compound & symmetry & system & theory & remark & result \\
\hline
RhCo2 & P-3m1 & - & DFT (PBE) & - & density of states within about 0.2 eV of the Fermi energy 1.213 states/eV per atom; mean carrier speed at the Fermi energy 3.205 10⁵ m/s; spin polarisation of the electronic states near the Fermi level -50.44 %; maximum spin magnetic moment on a single atom 1.860 Bohr magnetons \\
Sn$_{2}$Ge$_{5}$C & P3m1 & - & MS2 & - & density of states within about 0.2 eV of the Fermi energy 0.083 states/eV per atom \\
NbWS$_{3}$Se & P3m1 & (0001) plane strained biaxially by +2.4% & GFN1-xTB (tight binding) & doubtful: the average over energy may be far from the value at the Fermi level itself, and can even change the other way & density of states within about 0.2 eV of the Fermi energy 0.806 states/eV per atom \\
Au$_{5}$PdSn$_{2}$ & Pmm2 & - & DFT (PBE) & - & density of states within about 0.2 eV of the Fermi energy 0.303 states/eV per atom \\